Simulation summary

formula; case; theory; remark; RA_doped − RA_clean [fΩ m²]; ASR (area-specific resistance) [fΩ m²]; average reflection probability R [%]; Landauer conductance per unit cross-sectional area [×10¹⁵ S/m²]
Cl at the Σ11 (113)[1-10] symmetric tilt grain boundary in bcc Mo; interstitial, 3.04 solute atoms per nm²; PBEsol + Landauer transport; "the same calculation in r2SCAN missed its lab check on pure metals' clean boundaries; the solute changed the boundary's structure; may not be converged"; 0.367; 1.18; 59.8; 0.5054
Co at the (10-13)[1-210] symmetric tilt boundary in hexagonal close-packed Ru; substitutional solute on the Ru site, 4.5 atoms nm⁻²; r²SCAN + Landauer transport; "this method missed its lab check on pure metals' clean boundaries; the functionals differ widely on the added resistance; what a magnetic solute adds depends strongly on the functional; the functionals differ on the solute's moment; may not be converged"; 0.078; 0.397; 41.1; 1.036
nitrogen at the Σ5 [001](210) symmetrical tilt grain boundary in fcc copper; interstitial, 7.0 solute atoms/nm²; PBEsol + Landauer transport; the same calculation in r2SCAN missed its lab check on pure metals' clean boundaries; 1.17; 1.31; 60.2; 0.4615